{"compound": "the reaction Ir(CH2CHCH2)3* → Ir(CH2CHCH2)2(CH2CCH2)* + H* on Ir(211) precovered with 7.7 NH per nm²", "system": "1.82 nm² cell", "method": "harmonic transition-state theory on RPBE//rev-vdW-DF2", "remark": "may be too fast, as any rise to the separated fragments isn't counted; the reactant is unbound in this method, so this means little", "base-10 logarithm of the forward reaction rate constant in s⁻¹ at 200 °C": 5.2, "base-10 logarithm of the forward reaction rate constant in s⁻¹ at 300 °C": 6.5, "base-10 logarithm of the forward reaction rate constant in s⁻¹ at 400 °C": 7.4}